We ran WC on zinc-blende BP (F-43m) (-0.75% uniaxial strain along [111]) and found that its E_strain is 0.822 meV per atom and its uniaxial stress (tension positive) is -2.979 GPa.